DFT results

HSE06-D3(BJ)//r2SCAN+rVV10 with a ωB97M-V cluster correction run on H-covered Si(001)-2×1, strained by +1.5% in its plane, reaction Sn (second layer) + Si (top layer) → Sn (top layer) + Si (second layer) (direct exchange between the top two layers; the two bonded atoms swap places directly, with no adatom or vacancy to help), 2.44 nm² cell (remark: not checked against measurements) finished: barrier height = 3.21 eV, barrier for the reverse reaction = 3.05 eV